Computed values

With PBE0-D3(BJ)//ωB97X-D3(BJ), we obtain for the gas-phase ion-pair formation e⁻ + Cu(nacnac)(NH3) → Cu(NH3)⁻ (as loosely held pieces) + nacnac⁺ (rearranged) + e⁻ (nacnac: N,N'-dimethyl-2,4-pentanediiminato) (remark: not checked against measurements) a thermochemical threshold energy at 0 K of 7.12 eV.
Calculations on the gas-phase dissociative ionization e⁻ + Zr(NH2)2(NMe2) → Zr(NH2)2 + NMe2⁺ (rearranged) + 2 e⁻ with ωB97M-V//ωB97X-D3(BJ) (remark: not checked against measurements; a ground state's spin is unsure; spin-contaminated) yield a thermochemical threshold energy at 0 K of 9.71 eV.
With r²SCAN-D4//ωB97X-D3(BJ), we obtain for neutral loss of CO on electron ionization of gaseous Fe(CO)4(N2) (products: Fe(CO)3(N2)⁺ + CO + 2 e⁻) (remark: the double hybrid and the other functionals disagree; a ground state's spin is unsure) a thermochemical threshold energy at 0 K of 9.40 eV.
With r²SCAN-D4//ωB97X-D3(BJ), we obtain for the gas-phase dissociative ionization e⁻ + MgCp(vinyl) → Mg(vinyl) + Cp⁺ + 2 e⁻ (remark: not checked against measurements) a thermochemical threshold energy at 0 K of 11.68 eV.
Calculations on the gas-phase dissociative electron attachment e⁻ + SbCl2(NEtMe) → SbCl(NEtMe)⁻ + Cl with PBE0-D3(BJ)//ωB97X-D3(BJ) (remark: not checked against measurements) yield a thermochemical threshold energy at 0 K of 2.02 eV.
Calculations on the gas-phase dissociative ionization e⁻ + V(O)Et3 → VEt3⁺ (rearranged) + O + 2 e⁻ with r²SCAN-D4//ωB97X-D3(BJ) (remark: not checked against measurements) yield a thermochemical threshold energy at 0 K of 12.99 eV.
Calculations on the gas-phase dissociative electron attachment e⁻ + ScCl2(NHtBu) → ScCl2⁻ + NHtBu with r²SCAN-D4//ωB97X-D3(BJ) (remark: not checked against measurements) yield a thermochemical threshold energy at 0 K of 2.68 eV.
Calculations on the gas-phase dissociative electron attachment e⁻ + IrCp(CO)(NCMe) → IrCp(CO)⁻ + MeCN (NCMe: acetonitrile) with PBE0-D3(BJ)//ωB97X-D3(BJ) (remark: not checked against measurements) yield a thermochemical threshold energy at 0 K of 0.32 eV.
With r²SCAN-D4//ωB97X-D3(BJ), we obtain for the gas-phase dissociative electron attachment e⁻ + YCl2(NiPr2) → YCl2 + NiPr2⁻ (remark: not checked against measurements) a thermochemical threshold energy at 0 K of 3.08 eV.
With ωB97M-V//ωB97X-D3(BJ), we obtain for the gas-phase dissociative ionization e⁻ + RuH(iPr-amd)(CO)2 → RuH(iPr-amd)(CO) + CO⁺ + 2 e⁻ (iPr-amd: N,N'-diisopropylacetamidinato) (remark: not checked against measurements) a thermochemical threshold energy at 0 K of 16.29 eV.
Calculations on the gas-phase dissociative ionization e⁻ + Sc(NEtMe)2(OH) → Sc(NEtMe)2⁺ (rearranged) + OH + 2 e⁻ with r²SCAN-D4//ωB97X-D3(BJ) (remark: not checked against measurements) yield a thermochemical threshold energy at 0 K of 10.18 eV.
With r²SCAN-D4//ωB97X-D3(BJ), we obtain for the gas-phase ion-pair formation e⁻ + Pd(OH)(dmap) → Pd(dmap)⁺ + OH⁻ + e⁻ (dmap: 1-dimethylamino-2-propoxo) (remark: not checked against measurements) a thermochemical threshold energy at 0 K of 8.02 eV.
Calculations on the gas-phase ion-pair formation e⁻ + HfCl4(NCMe) → HfCl3(NCMe)⁺ + Cl⁻ + e⁻ (NCMe: acetonitrile) with CCSD(T)//ωB97X-D3(BJ) (remark: not checked against measurements) yield a thermochemical threshold energy at 0 K of 7.09 eV.
Calculations on the gas-phase dissociative ionization e⁻ + Cr(CO)4(N2) → Cr(CO)3(N2)⁺ + CO + 2 e⁻ with r²SCAN-D4//ωB97X-D3(BJ) yield a thermochemical threshold energy at 0 K of 9.17 eV.
With PBE0-D3(BJ)//ωB97X-D3(BJ), we obtain for the gas-phase dissociative electron attachment e⁻ + BMe2(NiPr2) → BMe(NiPr2) + CH3⁻ (remark: not checked against measurements) a thermochemical threshold energy at 0 K of 4.15 eV.
Calculations on the gas-phase dissociative ionization e⁻ + Ge(dmae)2 → Ge(dmae)⁺ + dmae + 2 e⁻ (dmae: 2-dimethylaminoethoxo) with ωB97M-V//ωB97X-D3(BJ) (remark: not checked against measurements) yield a thermochemical threshold energy at 0 K of 9.38 eV.